Simulation summary

Crystal  Symmetry  Case  Functional  Remark  Result
Li2CaSiO4  I-42m  (100) surface, 12.6 Å film  DFT-PBEsol  -  theoretical smallest direct gap 3.943 eV
Hg2SiO4  #70  atomically thin sheet, 2 monolayers  DFT-HSE06  -  ionization potential 7.82 eV
C15 CaPt2  -  gold-on-platinum substitution (AuPt), 25% Au doping  DFT-r2SCAN  doubtful  change in volume per atom 2.971 %
palladium platinum telluride (PdPtTe2)  #164  -  WC  -  density of states within about 0.2 eV of the Fermi level 0.514 states/eV per atom